Be3HgSe4 (P-43m, cubic); HSE06 (remark: without LO-TO splitting); highest zone-center phonon frequency: 522 cm-1
IrO3Sr2 (Immm, orthorhombic); PBEsol; elastic Debye temperature: 399.0 K
In2Te5(I); rVV10; shear modulus (Hill average): 9.28 GPa; Young's modulus (Hill average): 24.24 GPa; Poisson's ratio (Hill average): 0.307
GaAlNP (R3m), at 6 GPa; HSE06; volume: 14.7 Å³/atom
AgNb2 (C2/m, monoclinic); N12; density of states within about 0.4 eV of the Fermi level: 0.708 states/eV per atom
Cd3BeSeTe3 (Pmm2); HSE06; calculated smallest direct gap: 1.764 eV
YAgSi (P63mc); r2SCAN; formation energy: -0.62 eV/atom
Ca4CdSe6Sr (C2/m, monoclinic); r2SCAN; lowest optical phonon at the zone centre (negative if imaginary): 54.23 cm⁻¹
Ge2WZr (P-6m2, hexagonal); optB88-vdW; volume: 18.0 Å³/atom
PF3 (Ama2); rVV10 (remark: without LO-TO splitting); highest zone-center phonon frequency: 775 cm-1
Mg2Ti3 (R-3m, rhombohedral); r2SCAN; volume: 18.9 Å³/atom
In2S3 (C2/c, monoclinic); r2SCAN (remark: doubtful); mean electronic relative permittivity: 7.671; long-wavelength refractive index (mean over directions): 2.770; vs observed: In2S3 (β, I41/amd): electronic permittivity = 6.5 (300 K, n-type); In2S3 (γ, P-3m1): refractive index = 2.84 (300 K, Sb-doped)
PdTe2 (P-3m1), -1.5% uniaxial strain along [0001]; AM05; density of states within about 0.2 eV of the Fermi level: 0.497 states/eV per atom; mean Fermi velocity: 6.771 10⁵ m/s; energy relative to the unstrained cell: 1.159 meV/atom; uniaxial stress, positive in tension: -0.925 GPa
HgNaSbSe4 (I-4, tetragonal), on the lattice of NaHgSbS4; PBEsol (remark: without LO-TO splitting); highest zone-center phonon frequency: 251 cm-1
AlCuS4Sn (I-4, tetragonal); r2SCAN+SOC; formation energy: -0.76 eV/atom
AlGaLiZn2 (I-4m2, tetragonal); r2SCAN; lowest optical phonon at the zone centre (negative if imaginary): 100.2 cm⁻¹